Computed values

formula  system  theory  remark  formation energy relative to 0.875 perovskite SrTiO3 + 0.125 perovskite CaHfO3 [meV per formula unit]
perovskite-phase SrTiO3 with Ca occupying 1 of the Sr sites and Hf occupying 1 of the Ti sites in 8 formula units  one quasi-random realization, no residual stress  HSE06 on r²SCAN+rVV10 geometries  not checked against measurements; the perovskite cell's tilts and polarity may come from its cation order  66.0